Simulation summary

Crystal, System, Method, Remark, Bader charge of Zr with the core hole (hole charge included) [e]
"hydroxylated monoclinic ZrO2(-111), with 4.5 bridging OH per nm²", "surface Zr atom (bonded to 6 O, and to O of the adsorbate; 1.3 Å below the adsorbate-free surface's top heavy atom) beside the adsorbed product of the step O-Hf(NEtMe)3* + H2O → O-Hf(NEtMe)2(OH)* + HNEtMe (earlier: Hf(NEtMe)4 binds at O-H and loses NEtMe as HNEtMe), coverage 0.75 per nm²", r2SCAN on r2SCAN+rVV10 geometries, "the product may have lower forms; less sure, as electrons probably drifted into a level that the hole pulls down", 2.72